- Fm-3m ScAs(100) on Fm-3m BaO(100): r²SCAN+rVV10 (remark: this method failed a lab check: work of separation) interface separation energy 1.11 J m-2
- Fm-3m Cu(100) on R-3m KHoS2(10-11): r²SCAN+rVV10 with HSE06 band edges (remark: this method failed a lab check: a barrier's change between two metals on one substrate; 4f levels left out) n-type barrier height 0.715 eV, p-type barrier height 2.47 eV
- HfTa/amorphous SiO2: r²SCAN with HSE06 band edges (remark: a learned potential made the glass; doubtful) p-type barrier height 5.43 eV
- tetragonal ZnSnP2(110)/tetragonal BaTiO3(110): r²SCAN+rVV10 with HSE06 band edges valence band offset (ZnSnP2 relative to BaTiO3) 3.10 eV, conduction band offset (ZnSnP2 relative to BaTiO3) 1.53 eV
- orthorhombic Ag2BaSnS4(001)/cubic CdTe(110) interface: r²SCAN+rVV10 interface separation energy 0.272 J m-2, smallest cross-interface atomic separation 2.72 angstrom, interfacial dipole 0.0117 eV
- bilayer arsenic: r²SCAN+rVV10 (remark: this method failed a lab check: normal stiffness) layer-breathing force constant per unit area (K_z) 24.8 GPa/nm
- CuPd(110) bonded to Si-terminated La2SiO5(010): r²SCAN+rVV10 (remark: this method failed a lab check: a work of adhesion's change between two substrates) work of interfacial separation per unit area 1.00 J m-2, W_ad (capped at 2γ_metal) 1.00 J m-2, equilibrium wetting angle θ_eq 119 deg
- junction between SrZrO3 and BiScO3, pseudomorphic on LaInO3(001): a dielectric-dependent hybrid + SOC (remark: this method failed a lab check: barrier for electrons) conduction band offset (BiScO3 relative to SrZrO3) -1.42 eV
- In0.5Al0.5As/In0.5Al0.5As0.875Sb0.125 on InP(001): HSE06 + SOC conduction band offset (In0.5Al0.5As0.875Sb0.125 relative to In0.5Al0.5As) -0.00907 eV, valence band offset (In0.5Al0.5As relative to In0.5Al0.5As0.875Sb0.125) -0.215 eV, calculated E_g(In0.5Al0.5As) 1.43 eV, calculated E_g(In0.5Al0.5As0.875Sb0.125) 1.21 eV
- monolayer InSe on Fe(110): r²SCAN+rVV10 with HSE06 band edges (remark: the sheet didn't stay whole; this method failed a lab check: a barrier's change between two contacts, against spectra) n-type barrier height 0.632 eV, p-type barrier height 1.78 eV
- trigonal PtTe2(0001)/tetragonal IrO2(101) interface: r²SCAN+rVV10 interface separation energy 0.875 J m-2, smallest cross-interface atomic separation 2.19 angstrom, contact potential -0.883 eV
- 1L PbI2/Ru(10-10) interface: r²SCAN+rVV10 (remark: the sheet didn't stay whole) work of adhesion W_adh for rigid separation 1.95 J m-2, vertical distance between the monolayer and the surface 2.43 angstrom, work function Φ of the contact 4.85 eV, vacuum level with the sheet relative to that without it -0.0283 eV